The band of the Si-H stretch of SiH bonded to Ge and two Si (one mode per cell) at the reacting site after the step SiHCl3(g) → SiHCl2* + Cl* (at two bonded surface atoms (bare Ge and bare Ge)) on H-terminated Si(110) (apart from the reaction site) (1.3 nm² cell) was studied in r2SCAN+rVV10 (remark: the product may have lower forms), where its harmonic wavenumber equals 2183 cm-1, its ν_anh (Morse estimate) equals 2105 cm-1 and its harmonic vibrational frequency upon H-to-D isotopic substitution equals 1570 cm-1.
An O atom (bonded to 2 In and 1 Ga; 3.10 Å from the defect) at an O vacancy (charge 0; the missing O was bonded to 2 In and 2 Ga; nearest metals In at 1.9 Å, Ga at 1.9 Å, Ga at 2.4 Å, In at 2.4 Å and In at 3.6 Å) in amorphous In-Ga-Zn-O (In:Ga:Zn = 2:3:1) was studied in r2SCAN (remark: not checked against measurements; a learned potential made the glass; with the core hole its sign may differ), where its initial-state contribution to the O 1s binding energy shift from the average over O atoms in the defect-free film equals 0.30 eV and its initial-state oxygen 1s core-electron binding energy minus that of the same atom without the defect equals -0.01 eV.
OH on the (110) surface of molybdenum precovered with 3.6 PF3 species per nm² (1.12 nm² cell) was studied in rev-vdW-DF2, where its Bader charge on the adsorbate (net) equals -0.58 e, its Δφ on adsorption equals -0.05 eV and its highest adsorbate normal-mode frequency (harmonic approximation) equals 3579 cm-1.
An ordered monolayer of the carboxylic acid C19H38O2 (R-COOH → RCOO* + ½ H2, R = octadecyl) on unmodified ruthenium (0001) (4.54 molecules per nm², 2 per cell) was studied in rev-vdW-DF2 (remark: not checked against measurements), where its monolayer formation energy per molecule from the uncoated substrate and the vapor (negative values favorable) equals -2.78 eV, its SAM formation energy per area vs the unfunctionalized surface and gas-phase precursor (favorable when negative) equals -12.6 eV/nm² and its surface work function prior to functionalisation equals 5.34 eV.
Within r2SCAN on r2SCAN+rVV10 geometries, the reaction Si-N + H2 → Si-H + H-N of one molecule with one Si-N bond in amorphous-phase Hf2Si2O5N2 (at one 1.78 Å bond picked for a low product, with the attacked Si bonded to 3 O and 1 N, and the leaving N to 3 Si at angles of 116° and 120° to the bond) (remark: not checked against measurements; a learned potential made the glass; the search is unsure in glasses with a metal) is found to have a reactant complex energy with respect to the isolated molecule and the empty glass of 0.46 eV.
Within ωB97M-V/SMD//B3LYP-D4, the aqueous cleavage of the Si-O bond of Si(CH3)2-O in the ring Si(CH3)2O(SiH2O)2 (a cluster model of a low-k organosilicate) by HF2⁻ (3 further explicit waters, etchant at 1 mol/L, associative path) (remark: this method missed its lab check) is found to have a Gibbs free energy of the reactant complex relative to the separated reactants at 25 °C of 29.9 kJ mol⁻¹, a ΔG of TS1 for Si-F bond formation at 25 °C with respect to the separate reactants of 87.0 kJ mol⁻¹, a G_rel of the intermediate (adduct, 25 °C, separated reactants as reference) of 64.0 kJ mol⁻¹, a free energy of the second transition state (Si–O bond breaking and hydrogen transfer) with respect to the isolated reactants at 25 °C of 64.4 kJ mol⁻¹ and a G(product complex) − G(separated reactants) at 25 °C of 12.2 kJ mol⁻¹.
An O atom (of a hydroxyl; neighbours Ga at 1.94 Å (which has 4 O), Zn at 2.19 Å (4 O), Zn at 2.21 Å (4 O); H at 0.989 Å; 0.99 Å from the defect) at interstitial H (charge +1; as a hydroxyl; nearest metals Ga at 2.4 Å, Ga at 2.6 Å, Zn at 2.7 Å, Zn at 2.9 Å and In at 3.2 Å) in low-density amorphous structure of InGaZnO4 at 4.75 grams per cubic centimetre (1 eV broadening, energy scale calibrated to ZnO's measured peak) was studied in r2SCAN with half a core hole (remark: not checked against measurements; a learned potential made the glass), where its O K-edge XAS peak cross-section (1st of 3 peaks) equals 0.94 Mb, its O K-edge XAS peak cross-section (peak 2 of 3) equals 1.08 Mb and its O K-edge absorption cross section at the 3rd of 3 peaks equals 1.39 Mb.
Within rev-vdW-DF2, HCO adsorbed on the (211) face of rhodium with an existing adlayer of 1.7 acac/nm² (1.78 nm² cell, acac: acetylacetonate) (remark: this method missed its lab check on clean surfaces; the clean surface's cell may differ in width) is found to have a ΔE_ads relative to the clean surface (positive = weaker adsorption) of -0.01 eV.
the reactant complex of the gas-phase ligand exchange TaH3F2 + AlH3 → TaH4F + AlH2F (singlet) was studied in ωB97M-V//ωB97X-D3(BJ) (remark: not checked against measurements), where its enthalpy relative to the separated reactants at 298 K equals -131.0 kJ mol⁻¹.
Within r2SCAN, an O atom (bonded to 3 In; 3.71 Å from the defect) at interstitial H (charge -1; as H on metal; nearest metals In at 1.8 Å, Ga at 2.1 Å, In at 2.7 Å, In at 2.9 Å and In at 3.3 Å) in amorphous In-Ga oxide (In:Ga = 3:1) (remark: such values missed their lab check; a learned potential made the glass; usually not the lowest form at this charge) is found to have a NQCC C_Q for ¹⁷O of 4.47 MHz and an asymmetry parameter η of the electric field gradient tensor of 0.66.
Within DD-r2SCAN, substitutional Be on the Si site in 3C-silicon carbide (net spin 1 μB at charge -1 and 0 μB at charge -2) (remark: such values missed their lab check) is found to have a reorganisation energy λ for q = -1, starting at the q = -2 equilibrium geometry of 0.58 eV, a Huang–Rhys factor for lattice relaxation after the charge-state change -2 → -1, evaluated in charge state -1 of 9.8, a ħω_eff, charge state q = -1, along the -1/-2 configuration coordinate of 55 meV, a reorganisation energy λ for q = -2, starting at the q = -1 equilibrium geometry of 0.79 eV, a Huang–Rhys factor for lattice relaxation after the charge-state change -1 → -2, evaluated in charge state -2 of 10 and a ħω_eff, charge state q = -2, along the -1/-2 configuration coordinate of 74 meV.
the gas-phase ion-pair formation e⁻ + GaCl2(hmds) → GaCl(hmds)⁺ + Cl⁻ + e⁻ (hmds: bis(trimethylsilyl)amido) was studied in r2SCAN-D4//ωB97X-D3(BJ) (remark: not checked against measurements), where its Eth (thermochemical, 0 K) equals 7.20 eV.
Co(CH3N(CH2)CH2CH2N(CH3)CH3) adsorbed on Al/Co-terminated CoAl(110) precovered with 2.2 I per nm² (0.91 nm² cell) was studied in rev-vdW-DF2, where its largest Co-N bond length inside the adsorbate equals 2.21 Å, its largest C-N bond length inside the adsorbate equals 1.54 Å and its intra-adsorbate C–C bond length equals 1.52 Å.
Within RPBE, diffusion of the interstitial C along the coincidence interface of RuAl(110) with N-terminated TiN(111) (matched at 13:21 surface cells, rotated by 11.3°, TiN strained by 1.7% and -1.2%) (remark: the same calculation in r2SCAN missed its lab check; an idealized interface) is found to have a segregation energy relative to the same defect in bulk RuAl (negative = favourable) of -0.29 eV.
TS1 for Ga–O cleavage by H2SO4 in the Ga2O3 cluster model Ga(OH)2(H2O)-OGa(OH)2(H2O) in aqueous solution (3 further explicit waters, etchant at 1 mol/L, its parts already together, a path on which the metal first binds the new group; at this point: Ga-O forms) was studied in B3LYP-D4/C-PCM, where its abs(ν_imag) equals 35 cm-1.
Within r2SCAN+rVV10, the band of the rock of CH3 bonded to Si (mixed with the antisymmetric Si-C stretch of CH3 bonded to Si; the 2nd highest in wavenumber of 3 such; 2 modes per cell) at the reacting site before the step O-SiMe3* + MgCp2 → O-Mg(C5H5)* + Si(C5H5)Me3 (earlier: SiMe3(NMe2) binds at O-H and loses NMe2 as HNMe2) on α-cristobalite SiO2(101) with 4.9 single silanols per nm² (1.6 nm² cell) (remark: such values missed their lab check in r2SCAN+rVV10) is found to have a harmonic wavenumber of the lowest mode in the band of 758 cm-1 and a harmonic wave number of the uppermost mode in the band of 767 cm-1.